DFT results

formula & space group & method & remark & formation energy referenced to the Pm phases of Pt$_{4}$GeSi$_{3}$ and Ni$_{4}$GeSi$_{3}$ [meV atom⁻¹] \\
\hline
monoclinic Ge1 Ni3 Pt1 Si3 & Pm, No. 6 & WC & doubtful: it includes the strain energy of another functional's geometry & -0.510 \\